Computed values

SnInBiTe4, sheet, +3% uniaxial strain along a shortest lattice vector | LDA (remark: doubtful) | ionisation energy 5.2 eV